First-principles data

Formula  Symmetry  System  Theory  Remark  Isotropic ²⁹Si hyperfine coupling a [MHz]  Axial ²⁹Si hyperfine coupling b (A∥ = a + 2b) [MHz]
diamond cubic elemental silicon  Fd-3m, #227  complex formed by an iron interstitial and a substitutional gallium dopant (Fe_{i}–Ga_{Si}), charge 0, spin 3/2, about C3v symmetry, nucleus: Si with 3 Si at 2.35 to 2.39 Å, 1 Ga at 2.44 Å and 1 Fe at 2.69 Å, 2.69 Å from the atom with the most spin, mean of 3 alike  HSE06  the isotropic part lacks core polarization  -8.92  -1.07
4H-carborundum  -  complex formed by a silicon-site vacancy and a titanium-for-silicon substitution (V_{Si}–Ti_{Si}), 4H polytype, charge -2, spin 1, on the hexagonal site of Si and the quasi-cubic site of Si, about Cs symmetry, nucleus: Si with 4 C at 1.84 to 1.90 Å, 3.7 Å from the atom with the most spin, mean of 2 alike  r²SCAN on HSE06 geometries  the isotropic part lacks core polarization  11.1  -0.40